Simulation summary

r²SCAN+rVV10//rev-vdW-DF2 predicts that the dissociation of SiH3OC(CH3)(CHC(CH3)(O))* into acac* and SiH3* on Si-terminated IrSi(011) (b < a < c setting) (acac: acetylacetonate) (remark: not checked against measurements; a lower, chelated state may have been missed) has an energy change of the surface reaction, each species adsorbed on its own of -1.55 eV.